Calculated properties

r2SCAN+U run on Dy2VO5 [P2_1/c] finished: shear modulus = 50 GPa, Young's modulus = 131 GPa
r2SCAN+U run on farringtonite-type Co3(PO4)2 finished: shear modulus = 35 GPa, Young's modulus = 92 GPa
r2SCAN meta-GGA run on Sc2Ni2Cd3 [Cmmm] finished: shear modulus = 30 GPa, Young's modulus = 80 GPa
r2SCAN+rVV10 run on Ba3As4 [Fdd2] finished: shear modulus = 20 GPa, Young's modulus = 50 GPa
r2SCAN meta-GGA run on Fe5Pd [P4/mmm] finished: shear modulus = 45 GPa, Young's modulus = 124 GPa
r2SCAN+rVV10 run on LiNb2Se4 [P-3m1] finished: shear modulus = 37 GPa, Young's modulus = 92 GPa
r2SCAN+rVV10 run on Cs2TiSe4 [C2/m] finished: shear modulus = 6 GPa, Young's modulus = 15 GPa
r2SCAN meta-GGA run on Ca2Rh3In [R-3m] finished: shear modulus = 44 GPa, Young's modulus = 116 GPa